Simulation summary

compound, symmetry, system, method, result
CaLaPd5P2, #123, "strontium dopant on a lanthanum site (Sr(La)), sublattice concentration 1/4", r²SCAN+SOC, density of electronic states g(E) within roughly 0.4 eV on either side of the Fermi level 0.262 states/eV per atom
Ba2SiSe5, Cm, "neutral Se vacancy (site 3 of 4), 32-atom cell", HISS, calculated largest gap near EF 2.432 eV; calculated occupied-unoccupied gap 2.432 eV